First-principles data

crystal	space group	system	theory	remark	result
Ti4IrAu	P4/mmm	using the Ti4IrCu cell parameters	PBEsol	-	DOS within ~0.2 eV of EF 0.490 states/eV per atom
Na3Hg2In3Te8	P-4	-	SCAN+rVV10	-	average electron effective mass 0.11 mₑ
Pb2ZnO2Cl2	C2/m	-	BEEF-vdW	-	theoretical minimum direct band gap 2.867 eV
MgSiPSb	I2_12_12_1	-	PBEsol	-	polycrystalline shear wave velocity 2.640 km/s; Debye temperature derived from elastic moduli 301.8 K
InGaPSb	Pmm2	uniaxial [100] strain of +1.5%	HSE06	-	longest Sb–X distance (X = first-shell neighbor) 2.772 angstrom; average strain perpendicular to the loading direction -0.369 %
MgZn5O6	P-3m1	-	mBEEF	doubtful: the cell isn't fully relaxed	average electron effective mass 0.24 mₑ
AlGa	Cm	-	r²SCAN	-	density 3.631 g/cm^3; cell parameter along the b axis 7.085 angstrom; ∠(a, c) of the conventional cell 122.7 deg; mean bond length at the Ga site for 6-fold coordination 2.628 angstrom; mean bond length at the Al site for 6-fold coordination 2.641 angstrom
Ca2LaTaO6	C2/m	-	vdW-DF2	-	ΔEf -3.52 eV/atom
ZnHgS2	P3m1	using the ZnHgSe2 cell parameters	PBE0	-	theoretical bandgap 1.58 eV
Zn4VPN6	Cm	-	MACE-MPA-0 (machine-learned potential)	-	VRH shear modulus G 70.31 GPa; Young's modulus (Voigt–Reuss–Hill average) 181.6 GPa; ν (Hill average) 0.292; longitudinal sound velocity vl (polycrystalline) 6.792 km/s; polycrystalline shear wave velocity 3.684 km/s; Debye temperature derived from elastic moduli 543.5 K
CaF2-type nickel disilicide	-	uniaxial [110] strain of +3%	vdW-DF2	-	DOS within ~0.2 eV of EF 0.335 states/eV per atom; average electron speed at the Fermi level 7.119 10⁵ m/s; strain-induced change in total energy 4.040 meV per atom; tension-positive uniaxial stress 2.971 GPa
Cd2Zn2SSe3	P3m1	-	PBEsol	-	theoretical bandgap 0.80 eV